Calculations on a GaIn₃Te₄(100) slab [I4̄2m, tetragonal] (12.3 Å slab) with r²SCAN yield a conduction band minimum below the vacuum level of 4.5 eV.
With MACE-MPA-0 (machine-learned potential), we obtain for NbP₂Ta [Pmm2, orthorhombic] a formation energy per atom of -0.9 eV per atom.
Calculations on the neutral Li interstitial (Liᵢ) in AlAs₂BiGa₂InSb [Pm, monoclinic] (32 atoms per supercell) with GGA-PBEsol yield a displacement d_max of the most displaced host atom of 0.203 Å.
With MACE-MPA-0 (machine-learned potential), we obtain for O₃SeSn₂ [R3̄m, rhombohedral] a bulk modulus B of 77 GPa.